First-principles data

We ran r2SCAN+SOC on neutral Zr$_\text{i}$ in triclinic HfZrTiPd$_{4}$As$_{4}$ (space group P1, #1) (33-atom cell, from the pure elements) (remark: doubtful: it includes the strain energy of another functional's geometry) and found that its E$_{form}$ is -1.58 eV.

We ran r²SCAN on neutral Nb$_\text{Mo}$ in rhombohedral Nb$_{3}$Mo$_{3}$AgAl (space group R3, #146) (32-atom cell) and found that its electronic DOS in a window of about ±0.4 eV centered on the Fermi energy is 1.026 states/eV per atom.